First-principles data

Ca3O4V [I4/mmm], neutral vanadium monovacancy, in the vanadium-rich limit / r2SCAN+U / E_f 0.51 eV
S2SnZn [Pnma], neutral sulfur monovacancy, in the sulfur-rich limit / HSE06+D3 / E_f 3.17 eV
AlLiMgS3 [Cc], neutral magnesium monovacancy, in the magnesium-rich limit / r2SCAN / E_f 6.33 eV
NbOsTa2W5 [C2/m], neutral niobium monovacancy, in the niobium-rich limit / r2SCAN / E_f 4.10 eV
Mo6Ni3GeN2 [C2], neutral N vacancy, N-rich / r2SCAN / E_f 1.22 eV
Te8Tm5 [R-3m], neutral tellurium monovacancy, in the tellurium-rich limit / r2SCAN+rVV10 / E_f 0.79 eV
NiV9O15 [P-1], neutral O vacancy, O-rich / r2SCAN / E_f 5.19 eV
MoO3Y [Pnma], neutral molybdenum monovacancy, in the molybdenum-rich limit / r2SCAN+U / E_f 2.73 eV
Mn4N5Ti [I4/m], neutral nitrogen monovacancy, in the nitrogen-rich limit / r2SCAN / E_f 0.96 eV
GaIrO4 [Cmmm], neutral oxygen monovacancy, in the oxygen-rich limit / r2SCAN / E_f 2.88 eV
Be2Pt3Y [P6/mmm], neutral platinum monovacancy, in the platinum-rich limit / r2SCAN / E_f 3.08 eV
Ac5BaTe8 [I-4], neutral tellurium monovacancy, in the tellurium-rich limit / r2SCAN+rVV10 / E_f 3.90 eV
AlAs2Ca2Li3Se2 [P2/m], neutral selenium monovacancy, in the selenium-rich limit / r2SCAN+rVV10 / E_f 5.09 eV
Ca2O10PbSi2Sn [P-1], neutral oxygen monovacancy, in the oxygen-rich limit / r2SCAN / E_f 2.25 eV
ScTi4N5 [Immm], neutral N vacancy, N-rich / r2SCAN / E_f 3.05 eV
Bi4Cs5LaTe10 [Cmcm], neutral tellurium monovacancy, in the tellurium-rich limit / r2SCAN+rVV10 / E_f 2.38 eV